Simulation summary

With r²SCAN+rVV10 with HSE06 band edges, we obtain for Fm-3m CsF(100) on R-3c InF3(11-20) a valence offset (film less substrate) of 3.59 eV and a conduction offset (film less substrate) of 4.50 eV.

With r²SCAN+rVV10 with HSE06 band edges, we obtain for P-3m1 Sm2O2S(0001) on P63/mmc MoSe2(0001) (remark: 4f levels left out) a valence offset (film less substrate) of -0.715 eV and a conduction offset (film less substrate) of 1.82 eV.